{"formula": "h-boron nitride", "sg": "P6₃/mmc", "case": "+1.2% [112̄0]/[0001] shear strain", "xc": "GFN1-xTB (tight binding)", "minimum optical phonon frequency ω_min at the Γ point (imaginary modes negative) [cm⁻¹]": 10.69}
{"formula": "tetragonal iron(II) sulfide", "sg": "P4/nmm", "xc": "DFT-LDA", "minimum optical phonon frequency ω_min at the Γ point (imaginary modes negative) [cm⁻¹]": 264.3}
{"formula": "tetragonal VPd₂Pt", "sg": "P4/mmm", "case": "-1.6% equibiaxial strain in (100)", "xc": "SevenNet-l3i5 (machine-learned potential)", "minimum optical phonon frequency ω_min at the Γ point (imaginary modes negative) [cm⁻¹]": 60.25}
{"formula": "orthorhombic Ir₃PtAl₄", "sg": "Pmmm", "xc": "GGA-PBEsol", "minimum optical phonon frequency ω_min at the Γ point (imaginary modes negative) [cm⁻¹]": 86.46}